First-principles data

At the ωB97M-V//ωB97X-D3(BJ) level, gaseous NbCl5(SMe2) (name: pentachloro(dimethyl sulfide)niobium) shows a change in the anion's energy on relaxing from the neutral's geometry of -0.41 eV.